Computed values

When the reaction N-SiH2(NHtBu)* + NH3 → N-SiH2(NH2)* + tBuNH2 (co-reactant's ligand exchange; following N-H* + SiH2(NHtBu)2 → N-SiH2(NHtBu)* + tBuNH2; the grafted Si is bonded to one NH of the surface) on β-Si3N4(0001) with 6.0 NH2 and 6.0 NH per nm² (1.50 nm² cell) is calculated with HSE06-D3(BJ)//r2SCAN+rVV10 (remark: r2SCAN+rVV10 missed its lab check on barriers), the barrier height referenced to the adsorbed state is 1.46 eV, the ETS relative to separated reactants is 1.07 eV, the reverse reaction barrier relative to the adsorbed product state is 1.54 eV and the overall activation energy, largest rise from any state to a later one, with desorption included is 1.46 eV.
We ran rev-vdW-DF2//r2SCAN+rVV10 on the reaction P (second layer) + Si (top layer) → P (top layer) + Si (second layer) (direct exchange between the top two layers; the two bonded atoms swap places directly, with no adatom or vacancy to help) on 2×1-reconstructed clean Si(001) surface at −1.5% biaxial in-plane strain (2.29 nm² surface cell) (remark: not checked against measurements) and found that its energy change of the reaction is -0.57 eV and its E_rxn to the product, at the best site located is -0.62 eV.